At the r²SCAN+rVV10 level, rhombohedral PdCoO2(0001) grown on hexagonal Sc5Si3(10-10) shows a work of separation of 5.51 J/m², a shortest distance across of 1.96 Å and a contact potential of 4.74 eV.
According to r²SCAN+rVV10, TaN(10−10) (tungsten carbide structure) covered by Bi(0001) has a work of separation of 0.560 J/m², a work of adhesion (at most twice the metal's surface energy) of 0.555 J/m², a contact angle of 38.2 degrees and a spacing of 2.88 Å.
According to r²SCAN+rVV10, C2/m NbSb2(10-1) on I4/mcm Ta2Ni(101) has a work of separation of 3.26 J/m², a shortest distance across of 2.35 Å and a contact potential of 0.873 eV.
According to r²SCAN+rVV10, rhombohedral RbHoSe2(0001) grown on stannite Cu2CdSnTe4(101) has a work of separation of 0.360 J/m², a shortest distance across of 3.55 Å and an interface dipole of -2.94 eV.
At the r²SCAN+rVV10 level, δ-NbN(100) grown on tetragonal SnO(001) (remark: this method failed a lab check: work of separation) shows a work of separation of 0.525 J/m².
At the r²SCAN+rVV10 level, P63/mmc Zr3Al3C5(0001) on Fm-3m LaS(100) shows a work of separation of 1.69 J/m², a shortest distance across of 2.74 Å and a contact potential of 2.34 eV.
According to r²SCAN+rVV10, P63/mmc BN(0001) on R-3m YOF(0001) has a work of separation of 0.313 J/m², a shortest distance across of 2.84 Å and an interface dipole of -0.169 eV.
According to r²SCAN+rVV10, chalcopyrite CuBS2(110) grown on hexagonal MoS2(0001) has a work of separation of 0.277 J/m², a shortest distance across of 3.28 Å and an interface dipole of -0.139 eV.
At the r²SCAN+rVV10 level, tetragonal Ir3Si(001) grown on fcc Cu(100), lattice match 2 shows a work of separation of 4.26 J/m², a shortest distance across of 2.46 Å and a contact potential of 0.710 eV.
According to r²SCAN+rVV10, rhombohedral PdCoO2(0001) grown on cubic SrHg(111) has a work of separation of 3.55 J/m², a shortest distance across of 2.31 Å and a contact potential of 5.35 eV.
According to r²SCAN+rVV10, cubic LaAlO3(110) grown on TiO2(110) [P42/mnm] has a work of separation of 0.856 J/m², a shortest distance across of 1.81 Å and an interface dipole of -0.599 eV.
At the r²SCAN+rVV10 level, orthorhombic RuB2(001) grown on β-Ta2N(11-2-1) shows a work of separation of 4.73 J/m², a shortest distance across of 2.18 Å and a contact potential of -0.806 eV.
According to r²SCAN+rVV10, Pnna SnWO4(010) on Pnma LaGaO3(110) has a work of separation of 1.04 J/m², a shortest distance across of 2.25 Å and an interface dipole of 0.225 eV.
According to r²SCAN+rVV10, rhombohedral AgScO2(0001) grown on tetragonal CuInSe2(101) has a work of separation of 1.31 J/m², a shortest distance across of 2.12 Å and an interface dipole of -1.84 eV.
At the r²SCAN+rVV10 level, I-4 Zr3Te(100) on P4/mmm Sr2Nb5O9(001) shows a work of separation of 2.30 J/m², a shortest distance across of 2.20 Å and a contact potential of 0.304 eV.
At the r²SCAN+rVV10 level, cubic ScPt(110) grown on cubic RbCaF3(110), lattice match 4 (remark: this method failed a lab check: work of separation) shows a work of separation of 1.12 J/m².
At the r²SCAN+rVV10 level, P63/mmc Ru(0001) on I4/mmm Ca4Bi2O(001) (remark: this method failed a lab check: work of separation) shows a work of separation of 1.79 J/m².
According to r²SCAN+rVV10, Pm-3m RuAl(110) on Fm-3m TiC(100), fit 2 has a work of separation of 3.51 J/m², a shortest distance across of 2.14 Å and a contact potential of 0.182 eV.
At the r²SCAN+rVV10 level, monoclinic ZrO2(11-1) grown on orthorhombic Ag3PS4(100), lattice match 2 shows a work of separation of 0.728 J/m², a shortest distance across of 2.17 Å and an interface dipole of -0.267 eV.
According to r²SCAN+rVV10, hexagonal MoSe2(0001) grown on cubic CsPbCl3(100) has a work of separation of 0.288 J/m², a shortest distance across of 3.46 Å and an interface dipole of -0.0778 eV.
At the r²SCAN+rVV10 level, hexagonal CdSe(11-20) grown on cubic Mg2Sn(110), lattice match 3 shows a work of separation of 0.720 J/m², a shortest distance across of 2.54 Å and an interface dipole of 0.420 eV.
According to r²SCAN+rVV10, orthorhombic GeAsSe(001) grown on orthorhombic CsO(010) has a work of separation of 0.334 J/m², a shortest distance across of 3.26 Å and an interface dipole of 1.71 eV.
At the r²SCAN+rVV10 level, hexagonal NiSb(10-11) grown on tetragonal Cu2CdSiTe4(001) (remark: this method failed a lab check: work of separation) shows a work of separation of 1.08 J/m².
At the r²SCAN+rVV10 level, cubic SrPd2(111) grown on rhombohedral Bi2Te2Se(0001) (remark: this method failed a lab check: work of separation) shows a work of separation of 1.17 J/m².